At the r2SCAN+rVV10 level, MnSiS4 (C2/m) shows a paramagnetic Curie–Weiss temperature of 26 K.
At the r²SCAN level, Y3MgPd2 (P4/mmm) shows a worst-axis resistivity scaling figure of merit ρ_0 × λ of 17.3 ×10⁻¹⁶ Ω m².